{"compound": "V_O defect in the interface region of a-HfO2 on a-In3GaZn2O8", "system": "layer: amorphous In3GaZn2O8, distance from interface 2: 3.9 Å, bonded atoms: 4 In", "method": "r2SCAN meta-GGA", "remark": "one site in one model; shallow levels aren't counted; the defect moves or rebonds away from this site; a lower structure may be missing", "lowest-formation-energy charge state across the whole amorphous In3GaZn2O8 band gap [e]": 2}
{"compound": "Si", "system": "B_Si–Ga_Si center, charge -1, spin 1/2, about C3v symmetry, nucleus: Si with 4 Si at 2.36 to 2.40 Å, 3.63 Å from the atom with the most spin, mean of 3 alike", "method": "PBEsol on HSE06 geometries", "remark": "probably depends on the cell's size", "net spin within the atom's Voronoi cell [electrons]": 0.030}
{"compound": "amorphous InGaZnO4", "system": "Ga atom (bonded to 4 O; 3.80 Å from the defect) at an O vacancy (charge 0; the missing O was bonded to 3 In and 1 Ga; nearest metals In at 1.5 Å, In at 2.1 Å, Ga at 2.5 Å, In at 2.8 Å and Ga at 3.5 Å)", "method": "LAK on r2SCAN geometries", "remark": "such values missed their lab check; a learned potential made the glass", "NQCC C_Q for Ga-71 [MHz]": 10.4}
{"compound": "ordered Hf0.5Zr0.5O2", "space_group": "Pc, #7", "system": "Cu_Hf center, N↑ − N↓ equivalent to 1 μB at q = -2 and 0 μB at q = -3", "method": "DD-r2SCAN", "configuration coordinate displacement ΔQ for the -2/-3 transition [amu^½ Å]": 3.96, "maximum atomic displacement between charge states -2 and -3 [Å]": 0.42}
{"compound": "BI3* on Mo(111)", "method": "rev-vdW-DF2", "change in zero-point vibrational energy (ZPVE) upon adsorption [eV]": -0.05, "q_ads (Bader) [e]": -0.97, "adsorption-induced work function shift Δφ for a surface area of 1.2 nm² per adsorbate [eV]": -0.10, "highest harmonic wavenumber of the adsorbate [cm⁻¹]": 240}
{"compound": "reaction 2 Ni(CH2CHCH2)2(g) + 3 Al(CH3)3(g) → Ni2Al3(s) + 21/2 C2H2(g) + 13 H2(g)", "method": "optB88-vdW//rev-vdW-DF2", "remark": "this method missed its lab check, putting depositions too far uphill", "reaction energy (electronic) [eV]": 23.28, "Gibbs free energy change at 200 °C for gaseous reactants and products each at 1 bar [eV]": 9.38, "Gibbs free energy change at 300 °C for gaseous reactants and products each at 1 bar [eV]": 7.09, "Gibbs free energy change at 400 °C for gaseous reactants and products each at 1 bar [eV]": 4.75}
{"compound": "gamma-InSe", "space_group": "R3m, #160", "system": "N_i center", "method": "r2SCAN+rVV10 with HSE06 band edges", "remark": "a lower state may be missing", "maximum stable charge state [e]": 0.00, "lowest charge state that is stable [e]": -1}
{"compound": "pristine p(2×2)-reconstructed Ge(100) with buckled dimers", "system": "O atom (bonded to Mo) of intact adsorbed MoO2Cl2, θ = 0.78 nm⁻²", "method": "PBEsol ΔSCF on r2SCAN+rVV10 geometries", "remark": "its lab check passed, but had no case like this; less sure, as electrons probably drifted into a level that the hole pulls down", "BE(O 1s) relative to E_vac of the surface prior to adsorption (single-line experimental calibration) [eV]": 535.75}